Calculated properties

1. ordered In0.5Al2.5N2As (space group R3, No. 146): mBJ effective mass of electrons 0.29 m_e
2. Al6PAs5 (space group P-4m2, No. 115): evGW0@r2SCAN theoretical energy band gap 2.01 eV